First-principles data

compound & symmetry & case & functional & remark & result \\
\hline
t-hafnium oxide & - & Al$_\text{Hf}$ defect, atoms exchanged with reservoirs of the pure elements & rev-vdW-DF2 with HSE06 band edges & not checked against measurements & defect formation energy with E$_{F}$ halfway between the VBM and CBM 2.39 eV; lowest-formation-energy charge state at midgap -1 e \\
platinum silicide & Pnma & freestanding 1.03-nm-diameter nanowire oriented along the [010] direction, 20-atom Pt$_{10}$Si$_{10}$ repeat unit, axial transport at 300 K & PBEsol on rescaled r²SCAN geometries & not checked against measurements & ballistic conductance for a Fermi level shift of -0.2 eV 5.47 G₀; ballistic conductance for a Fermi level shift of -0.1 eV 4.99 G₀; ballistic conductance for a Fermi level shift of +0.1 eV 6.07 G₀; ballistic conductance for a Fermi level shift of +0.2 eV 6.24 G₀ \\
Si-Si oxidation step for SiGe in aqueous H$_{2}$O$_{2}$ (cluster model: SiH$_{2}$(OH)-Si(SiH$_{3}$)(GeH$_{3}$)$_{2}$) & - & 3 additional explicit water molecules, 1 M etchant, stepwise oxidation & ωB97M-V/SMD//B3LYP-D4 & this method missed its lab check & ΔG$_{RC}$ relative to isolated reactants (T = 25 °C) 25.4 kJ mol⁻¹; Gibbs free energy of the first intermediate (adduct) relative to the separated reactants at 25 °C 76.4 kJ mol⁻¹; Gibbs free energy of the second intermediate (adduct) relative to the separated reactants at 25 °C 37.9 kJ mol⁻¹; Gibbs energy of the third transition state relative to the separated reactants (Si-O forms, Si-Si breaks, O-O breaks and H transfer, 25 °C) 89.5 kJ/mol; free energy of the product complex with respect to the isolated reactants at 25 °C -480.1 kJ mol⁻¹ \\
clean W(110) & - & reaction Ta(NMe2)5 → Ta(NMe2)4* + NMe2* (Ta(NMe2)5 = pentakis(dimethylamido)tantalum) at a full inhibitor layer of bis(dimethylamino)dimethylsilane (bound by SiMe2(NMe2)2 → SiC4H12N* + C2H6N*; 1.3 per nm²), less one molecule per cell,, surface cell area 1.48 nm², p = 10 Pa & transition-state theory on optB88-vdW//r²SCAN+rVV10 & not checked against measurements; with estimated vibrations & lg(k$_{rev}$/s⁻¹), T = 250 °C -4.0; log10 of the reactive sticking coefficient at 250 °C -9.5 \\
splitting of chemisorbed HCHO into adsorbed CH$_{2}$ and an oxygen adatom on Si-terminated NbSi$_{2}$(10$\bar{1}$2) & - & - & rev-vdW-DF2 & not checked against measurements; the surface itself rearranges & reaction energy with each species adsorbed separately -1.43 eV \\
amorphous InGaZnO$_{4}$ bearing 6.9 OH groups per square nanometer & - & surface O atom (bonded to 2 H and In; donating an H bond to Cl, donating an H bond to O; 0.3 Å above the adsorbate-free surface's top heavy atom) beside intact adsorbed HfCl4, at a coverage of 0.86/nm² & r²SCAN+rVV10 & one small patch, and a learned potential made the glass; the surface is metastable, as it has a lower form; a bond of the surface opens & bond length d(O-H) 0.99 Å; bond length d(O-In) 2.19 Å; H···acceptor distance of the hydrogen bond donated to O 1.74 Å; H···acceptor distance of the hydrogen bond donated to Cl 2.02 Å \\
In-Ga-Zn oxide (amorphous, 2:1:1 metal atomic ratio) & - & O atom (neighbours Ga at 1.82 Å (which has 4 O), Zn at 1.94 Å (3 O), Zn at 1.95 Å (5 O); 2.73 Å from the defect) at interstitial H (charge -1; as H on metal; nearest metals Zn at 1.6 Å, Ga at 1.8 Å, In at 3.0 Å, In at 3.2 Å and Zn at 3.3 Å) & DFT-r2SCAN & not checked against measurements; a learned potential made the glass; usually not the lowest form at this charge; without the cell's charged background, about 0.2 eV higher per unit of positive charge; with the core hole its sign may differ & initial-state ΔBE(O 1s) vs. the O mean in the defect-free film -0.64 eV; O 1s binding energy shift in the initial-state approximation, relative to the same atom without the defect -0.60 eV \\
reaction Ru(acac)2(CO)* → Ru(acac)(CO)* + acac* on Ru/Si-terminated CsCl-type RuSi(110) & - & acac: acetylacetonate & harmonic transition-state theory on optB88-vdW//rev-vdW-DF2 & the same calculation in rev-vdW-DF2 missed its lab check on barriers & log10 of the forward rate constant in s⁻¹ at 200 °C 9.6; log10 of the forward rate constant in s⁻¹ at 300 °C 10.1; log10 of the forward rate constant in s⁻¹ at 400 °C 10.5; base-10 logarithm of the per-site reverse rate constant in s⁻¹ at 300 °C and unit coverages 7.5 \\
clean Ru(0001) & - & reaction MoCl5 → MoCl4* + Cl* at a full inhibitor layer of 3-hexyne (bound by hexyne → C6H9* + ½ H2; 3.2 per nm²), surface cell area 1.57 nm², p = 10 Pa & transition-state theory on r²SCAN+rVV10 & not checked against measurements; a product has no bond to the surface, and might desorb; an unconfirmed saddle; each molecule is taken to wait as the bound ion; with estimated vibrations & lg(k$_{rev}$/s⁻¹), T = 400 °C 6.6 \\
orthorhombic nickel monosilicide & Pnma & V$_\text{Ni}$–Al$_\text{Ni}$ complex, minimum-energy geometry along the jump path & RPBE & a rival form or path lies close; not checked against measurements & lowest principal elastic dipole moment (positive sign: defect expands the lattice) -0.1 eV; intermediate eigenvalue of the elastic dipole tensor (positive for lattice expansion) 1.9 eV; elastic dipole tensor, max. principal value (> 0 for expansion) 4.2 eV \\
the gas-phase dissociative electron attachment e⁻ + ReO2Cl3 → ReO2Cl2⁻ + Cl & - & - & PBE0-D3(BJ)//ωB97X-D3(BJ) & not checked against measurements & thermodynamic threshold (T = 0 K) -0.79 eV \\
H$_{2}$O* + F* → HF* + OH* on Si-terminated tetragonal WSi$_{2}$(112) & - & - & harmonic transition-state theory on r²SCAN+rVV10//rev-vdW-DF2 & the same calculation in rev-vdW-DF2 missed its lab check on barriers; the surface itself rearranges & base-10 logarithm of the per-site forward rate constant in s⁻¹ at 200 °C and unit coverages 4.8; base-10 logarithm of the per-site forward rate constant in s⁻¹ at 300 °C and unit coverages 5.9; base-10 logarithm of the per-site forward rate constant in s⁻¹ at 400 °C and unit coverages 6.7; base-10 logarithm of the per-site reverse rate constant in s⁻¹ at 300 °C and unit coverages 10.7 \\
Cu(CH$_{3}$C(O)CHC(CH$_{2}$)O) moiety bound to the (111) face of elemental copper & - & - & rev-vdW-DF2 & - & nearest-neighbour distance from adsorbate Cu to surface Cu 2.34 Å; shortest interfacial C–Cu bond, adsorbate C to surface Cu 2.08 Å; shortest interfacial O–Cu bond, adsorbate O to surface Cu 2.12 Å; longest C–C bond in the adsorbed species 1.51 Å; largest Cu-O bond length inside the adsorbate 2.13 Å; largest C-O bond length inside the adsorbate 1.31 Å \\
alpha-alumina & R$\bar{3}$c & Ta$_\text{Al}$ defect, ground-state configuration in each charge state & DFT-HSE06 & the supercell may bias an open shell's anisotropy; not checked against measurements & ε(+2/+1) − E$_{VBM}$ at ΔV/V = -1.5% (hydrostatic) 4.414 eV; ε(+2/+1) − E$_{VBM}$ at ΔV/V = +1.5% (hydrostatic) 4.429 eV; CTL (+2/+1) referenced to the valence band edge, -2% in-plane biaxial strain on (001) 4.367 eV; CTL (+2/+1) referenced to the valence band edge, +2% in-plane biaxial strain on (001) 4.241 eV; (+2/+1) charge transition level above the VBM at -1% strain under uniaxial stress along [100], most favorable defect orientation 4.391 eV; (+2/+1) charge transition level above the VBM at +1% strain under uniaxial stress along [100], most favorable defect orientation 4.375 eV \\
Ga$_{2}$O$_{3}$ in the amorphous phase & - & Ga atom (bonded to 4 O; 3.20 Å from the defect) at interstitial H (charge -1; as H on metal; nearest metals Ga at 1.6 Å, Ga at 2.0 Å, Ga at 2.7 Å, Ga at 2.8 Å and Ga at 3.2 Å) & HSE06 on r²SCAN geometries & such values missed their lab check; a learned potential made the glass; usually not the lowest form at this charge & gallium-71 quadrupolar coupling C_Q 17.7 MHz \\
In-Ga-Zn oxide (amorphous, 2:2:1 metal atomic ratio) & - & Zn atom (with a share of the trapped electrons; neighbours O at 2.03, 2.10 and 2.18 Å; nearest metal Ga at 2.50 Å; 4.5 Å from the defect) at interstitial H (charge -1; as a hydroxyl; nearest metals Zn at 2.5 Å, In at 2.7 Å, In at 2.8 Å, Ga at 2.9 Å and Zn at 2.9 Å) & DFT-r2SCAN & not checked against measurements; a learned potential made the glass; it may ionize in a larger cell; metals trap two of the electrons, and in HSE06 such forms are almost never as stable as charge +1; includes a lasting rearrangement of the glass; without the cell's charged background, about 0.2 eV higher per unit of positive charge; with the core hole its sign may differ & initial-state ΔBE(Zn 1s) vs. the Zn mean in the defect-free film 0.43 eV; Zn 1s binding energy shift in the initial-state approximation, relative to the same atom without the defect 0.57 eV \\